Calculated properties

[r²SCAN+rVV10] MgCd4Te5 [R3m], (11-20) surface, ending in MgCd4Te5 over MgCd4Te5, from the bulk band edges: electron affinity (EA) = 4.2 eV
[r²SCAN with HSE06 band edges] tetragonal BaTiO3 [P4mm], interstitial H, in the growth that favours it most (remark: By its imaginary polar vibration the perfect crystal would distort at 0 K, and these numbers are for the undistorted form): defect formation energy with E_F halfway between the VBM and CBM = 0.38 eV
[r²SCAN+rVV10 with HSE06 band edges] copper(I) tetrabromoaluminate [P-42c], Cu_i defect: ZPL (h⁺ capture at q = -1) = 2.49 eV, relaxation energy for hole capture in charge state -1 = 0.64 eV, mean energy of the phonons coupled to hole capture by a centre of charge -1 = 22 meV, classical barrier height E_b for nonradiative h⁺ capture at q = -1 = 1.32 eV, E_em (radiative h⁺ capture, initial charge -1) = 1.84 eV, emission linewidth at 300 K for hole capture by the -1 charge state = 0.44 eV
[r2SCAN meta-GGA] half-Heusler MnIrSb [F-43m], (100) surface, ending in half a plane of Ir over MnSb: shift of the outer Ir atoms toward the vacuum, relative to the slab midplane = -0.25 angstrom